Calculated properties

| formula | case | theory | result |
|---|---|---|---|
| gaseous SiCl3(NSi2H6)⁻ | doublet, anion of: trichloro(disilylamino)silane | ωB97X-D3(BJ) | largest Cl-Si-N angle (at the central atom) 106 degrees |
| gaseous SiCl3(NEt2)⁻ | doublet, anion of: trichloro(diethylamino)silane | ωB97X-D3(BJ) | largest chlorine–silicon–nitrogen bond angle 105 ° |
| gaseous SiCl3(dmae) | name: trichloro(2-dimethylaminoethoxy)silane | ωB97X-D3(BJ) | largest chlorine–silicon–nitrogen bond angle 172 °; smallest angle subtended at silicon by its chlorine and oxygen neighbours 105 °; largest chlorine–silicon–oxygen bond angle 115 °; nitrogen–silicon–oxygen angle 68 ° |